First-principles data

With GGA-PBE, we obtain for MoN2Zr (11-20) (P-6m2, No. 187) (8.8-Å-thick slab) (remark: doubtful: it includes the strain energy of another functional's geometry) a surface energy γ of 2.0 J m-2.
With PBE+D3(BJ), we obtain for Ga4SSe2Te (P3m1, No. 156) a ρ of 4.957 g/cm^3, an average nearest-neighbor distance ⟨dNN⟩ of 2.467 angstrom, a lattice parameter along the a axis of 3.815 angstrom, a unit-cell parameter c of 15.86 angstrom, an average distance from Te to its 3 nearest neighbors of 2.608 angstrom and an average distance from S to its 3 nearest neighbors of 2.412 angstrom.
Calculations on GeIrNi (P4/nmm, No. 129) with PET-OMat-S (machine-learned potential) yield a formation energy from the elements of -0.2 eV atom⁻¹.
Calculations on an isolated sheet of BiSbSnTe4 (R3m, No. 160) (layer number N = 1) with rVV10 yield a me* of 0.10 mₑ.
Calculations on a sheet of GeI2 (R-3m) (3 layers) with DFT-LDA yield a valence band maximum below the vacuum level of 5.7 eV.
With GGA-PBEsol, we obtain for InN3Sc2 (100) (C2/m, No. 12) (9.6-Å-thick slab) a work function φ of 4.2 eV.
With GGA-PBEsol, we obtain for a neutral Zr-on-Ge antisite defect in ZrGeO4 (zirconium orthogermanate) (Cmmm, No. 65) (vs. pure elements, 24 atoms/cell) a formation energy of -5.1 eV.
Calculations on hexagonal gadolinium(III) chloride (0001) (4.0-Å-thick slab) with revPBE yield a net magnetic moment μ of 1.8 Bohr magnetons per atom.
Calculations on Ta on the vanadium site in HfMo2V (P2/m, No. 10) (with 25% tantalum) with rev-vdW-DF2 yield a density of electronic states g(E) within roughly 0.4 eV on either side of the Fermi level of 1.003 states/eV per atom.
Calculations on a sheet of CdTeMoO6 (P-421m) (1 layer) with rev-vdW-DF2 yield a cleaving energy of 0.5 J m-2.
With GGA-PBEsol, we obtain for AsBrCd2 (11-20) (P3m1, No. 156) (8.3-Å-thick slab) an average nearest-neighbor distance ⟨dNN⟩ of 2.638 angstrom, a geometric slab thickness excluding atomic radii of 7.448 angstrom and a min. internuclear distance of 2.590 angstrom.
Calculations on ordered Sc0.75In0.25N (110) (P4/mmm, No. 123) (11.3-Å-thick slab) with GGA-PBE (remark: doubtful: it includes the strain energy of another functional's geometry) yield a surface energy γ of 0.9 J m-2.
With SevenNet-l3i5 (machine-learned potential), we obtain for Al3NiPt (P3m1, No. 156) (remark: without LO-TO splitting) a highest optical phonon frequency at Γ of 357 cm^-1.
With GGA-PBE, we obtain for NiPd (P-3m1) a density of electronic states g(E) within roughly 0.2 eV on either side of the Fermi level of 1.986 states/eV per atom, a ⟨vF⟩ of 1.970 10⁵ m/s, a spin polarisation near the Fermi level of -75.72 % and a largest local spin magnetic moment μ_spin of 0.817 μ_B.
Calculations on ordered W0.75Mo0.25Te2 (Pm, No. 6) with PBE+D3(BJ) yield an average distance from W to its 8 nearest neighbors of 2.782 angstrom.
With PET-OMat-S (machine-learned potential), we obtain for Co2HfSi2 (100) (I4/mmm, No. 139) (5.5-Å-thick slab) a surface energy γ of 2.4 J m-2.
With PBE+D3(BJ), we obtain for a neutral Se vacancy (site 2 of 6) in InGaAl2Se6 (P1) (30-atom cell) a theoretical largest energy gap near the Fermi level of 0.970 eV and a theoretical E_LUMO − E_HOMO of 0.970 eV.
Calculations on the (10-10) surface of FePd (R-3m) (6.2 Å film) with GGA-PBEsol yield a surface energy γ of 2.0 J m-2.
With GGA-PBEsol, we obtain for Ge2NiPt (P2_1/m, No. 11) a lattice parameter along the a axis of 5.446 angstrom, a b-axis length of 3.597 angstrom, a unit-cell parameter c of 6.003 angstrom, a ρ of 11.27 g/cm^3, an average nearest-neighbor distance ⟨dNN⟩ of 2.390 angstrom and a β (conventional cell) of 90.11 deg.
Calculations on Fe on the W site in S3SeWZr (P3m1, No. 156) (1 out of 4) with rev-vdW-DF2 yield a substitutional energy of 2.4 eV.
With GGA-PBEsol, we obtain for a neutral O vacancy defect (site 1 of 4) in LaNb2O8Y (C2, No. 5) (vs. pure elements, 24 atoms/cell) a formation energy of 5.8 eV.
Calculations on a neutral Al vacancy defect in AgAl (P-6m2, No. 187) (36-atom supercell at +0.8% equibiaxial strain parallel to (0001), Ag-rich growth conditions) with GGA-PBEsol yield a formation energy of 0.1 eV.
With GGA-PBE, we obtain for C4Cr3Nb (100) (C2/m, No. 12) (4.8-Å-thick slab) a net magnetic moment μ of 0.4 Bohr magnetons per atom.
Calculations on BaGa8Sc (010) (C2/m, No. 12) (4.6-Å-thick slab) with MACE-MPA-0 (machine-learned potential) yield a surface energy γ of 0.6 J m-2.
Calculations on Ni3Fe (I4/mmm) with PET-OMat-S (machine-learned potential) yield a formation energy from the elements of -0.1 eV atom⁻¹.
With PW91, we obtain for N substituting for C (site 3 of 3) in 6H-SiC (P63mc) (1 in 24) (remark: doubtful: it includes the strain energy of another functional's geometry) a substitutional energy of 0.0 eV.
With PBE+D3(BJ), we obtain for a sheet of BaSnF4 (P4/nmm) (2 layers) a me* of 0.46 mₑ.
With GGA-PBE, we obtain for a neutral Ba vacancy defect in B1 barium monotelluride (32-atom simulation cell) an average outward movement of the atoms coordinating the defect site of 0.097 angstrom and a maximum host-atom displacement of 0.097 angstrom.
With GGA-PBE, we obtain for ordered W0.5Mo0.5Si2 (100) (Cmmm, No. 65) (4.6-Å-thick slab) a work function φ of 4.3 eV.
Calculations on Al on the C site in CO4Si (C222_1, No. 20) (1 out of 4) with GGA-PBEsol yield a substitutional energy of -3.0 eV.
With vdW-DF-cx, we obtain for AlB2-type magnesium diboride (11-20) (7.6-Å-thick slab) (remark: doubtful: it includes the strain energy of another functional's geometry) a surface energy γ of 3.0 J m-2.
Calculations on the (110) surface of HfTiN2 (P4/mmm) (6.5 Å film) with DFT-LDA yield a work function φ of 2.7 eV.